Formula	Space group	Functional	Result	experiment
tetragonal BeP2O6	#96	DFT (r2SCAN)	clamped-ion dielectric permittivity ε(∞) 2.45	-
monoclinic La2MgHfO6	#14	DFT (r2SCAN)	clamped-ion dielectric permittivity ε(∞) 4.33; wavenumber of the lowest optical phonon at the Γ point 82 cm-1; highest optical phonon frequency for q → 0 including the nonanalytic term 693 cm-1; average polar-mode frequency ⟨ω⟩ 175 cm-1	-
orthorhombic NdTiNbO6	#19	DFT (r2SCAN)	clamped-ion dielectric permittivity ε(∞) 5.36; wavenumber of the lowest optical phonon at the Γ point 55 cm-1; highest optical phonon frequency for q → 0 including the nonanalytic term 857 cm-1; average polar-mode frequency ⟨ω⟩ 118 cm-1	-
rhombohedral Ca3PN	#167	DFT (r2SCAN)	clamped-ion dielectric permittivity ε(∞) 6.82	-
NaCa4(BO3)3	P1	DFT (r2SCAN)	clamped-ion dielectric permittivity ε(∞) 2.89; minimum optical vibrational frequency 104 cm-1; highest optical phonon frequency for q → 0 including the nonanalytic term 1391 cm-1; 1/ε∞ − 1/ε_0 0.241	-
rhombohedral Rb2Cd(CO3)2	#166	DFT (r2SCAN)	clamped-ion dielectric permittivity ε(∞) 2.71; minimum optical vibrational frequency 66 cm-1; highest optical phonon frequency for q → 0 including the nonanalytic term 1527 cm-1; 1/ε∞ − 1/ε_0 0.232	-
monoclinic Ga3IrS3	#8	DFT (r2SCAN)	clamped-ion dielectric permittivity ε(∞) 9.70	-
TiO2	P2/m	DFT (r2SCAN)	clamped-ion dielectric permittivity ε(∞) 6.36; minimum optical vibrational frequency 47 cm-1; highest optical phonon frequency for q → 0 including the nonanalytic term 887 cm-1; max. principal BEC of Ti 7.81 e; largest principal refractive index 2.71	TiO2 (rutile, P42/mnm): electronic permittivity 7.33 (low temperature)
tetragonal Be2B3P7O24	#81	DFT (r2SCAN)	clamped-ion dielectric permittivity ε(∞) 2.14	-
trigonal K2SnAs2S6	#147	DFT (r2SCAN)	clamped-ion dielectric permittivity ε(∞) 5.59; minimum optical vibrational frequency 64 cm-1; highest optical phonon frequency for q → 0 including the nonanalytic term 404 cm-1; ν(K) for oscillation in unison with its own images 106 cm-1	-
orthorhombic Li2HPO4	#62	DFT (r2SCAN)	clamped-ion dielectric permittivity ε(∞) 2.33; wavenumber of the lowest optical phonon at the Γ point 85 cm-1; highest optical phonon frequency for q → 0 including the nonanalytic term 3463 cm-1	-
tetragonal MgF2	#141	DFT (r2SCAN)	clamped-ion dielectric permittivity ε(∞) 1.87	MgF2 (rutile, P42/mnm): electronic permittivity 1.9
NaSr3TaO6	R-3c	DFT (r2SCAN)	clamped-ion dielectric permittivity ε(∞) 3.63; wavenumber of the lowest optical phonon at the Γ point 94 cm-1; highest optical phonon frequency for q → 0 including the nonanalytic term 724 cm-1	-
HgCdS2	R-3m	DFT (r2SCAN)	clamped-ion dielectric permittivity ε(∞) 6.14	-
monoclinic WO3	#9	hybrid DFT (HSE06)	clamped-ion dielectric permittivity ε(∞) 3.97; wavenumber of the lowest optical phonon at the Γ point 71 cm-1; highest optical phonon frequency for q → 0 including the nonanalytic term 1033 cm-1; max. principal BEC of W 11.94 e; largest principal refractive index 2.01	WO3 (P21/c): electronic permittivity 5 (300 K)
orthorhombic SrLa2Ti3O10	#63	DFT (r2SCAN)	clamped-ion dielectric permittivity ε(∞) 4.95; minimum optical vibrational frequency 65 cm-1; highest optical phonon frequency for q → 0 including the nonanalytic term 894 cm-1	-
sulvanite Cu3VS4	-	DFT (r2SCAN)	clamped-ion dielectric permittivity ε(∞) 6.83; wavenumber of the lowest optical phonon at the Γ point 93 cm-1; highest optical phonon frequency for q → 0 including the nonanalytic term 460 cm-1; 1/ε∞ − 1/ε_0 0.0072	-
monoclinic Ca3B2C4N4	#12	DFT (r2SCAN)	clamped-ion dielectric permittivity ε(∞) 5.54	-
trigonal RbTi2N3	#164	DFT (r2SCAN)	clamped-ion dielectric permittivity ε(∞) 9.66; wavenumber of the lowest optical phonon at the Γ point 81 cm-1; highest optical phonon frequency for q → 0 including the nonanalytic term 673 cm-1; average polar-mode frequency ⟨ω⟩ 133 cm-1	-
hexagonal TlMgCl3	#194	DFT (r2SCAN)	clamped-ion dielectric permittivity ε(∞) 3.49	-
CsLuO2	R3	DFT (r2SCAN)	clamped-ion dielectric permittivity ε(∞) 2.86; wavenumber of the lowest optical phonon at the Γ point 43 cm-1; highest optical phonon frequency for q → 0 including the nonanalytic term 683 cm-1	-
sulvanite-type Cu3NbTe4	-	DFT (r2SCAN)	clamped-ion dielectric permittivity ε(∞) 9.43	-
hexagonal NbO2F	#187	DFT (PBEsol)	clamped-ion dielectric permittivity ε(∞) 4.23; wavenumber of the lowest optical phonon at the Γ point 38 cm-1; highest optical phonon frequency for q → 0 including the nonanalytic term 952 cm-1; max. principal BEC of Nb 10.17 e; largest principal refractive index 2.38	-
rocksalt LiF	-	DFT (r2SCAN)	clamped-ion dielectric permittivity ε(∞) 1.99; wavenumber of the lowest optical phonon at the Γ point 319 cm-1; highest optical phonon frequency for q → 0 including the nonanalytic term 659 cm-1; average polar-mode frequency ⟨ω⟩ 319 cm-1	electronic permittivity 1.9 (cubic)